First-principles data

Compound  Space group  experimental value  Functional  Result
Mn₃P₂  P4̄m2  Mn3P2 (phase not stated): density 5.12 g/cm³ (291 K)  r²SCAN  volumetric mass density 4.11 g/cc; E_coh 3.81 eV/atom
NiBO₃  R3̄  -  r2SCAN+rVV10  volumetric mass density 4.79 g/cc; E_hull (compound itself excluded from the hull) 28 meV/atom; E_coh 5.78 eV/atom
GdB₄  P4/mbm  density 6.47 g/cm³ (tetragonal)  GGA-PBE  volumetric mass density 6.46 g/cc; E_coh 6.34 eV/atom; total DOS at the Fermi energy 0.12 per eV per atom
Nb₂MoPt  Ama2  -  r²SCAN  volumetric mass density 11.86 g/cc; E_coh 6.40 eV/atom; total DOS at the Fermi energy 1.00 per eV per atom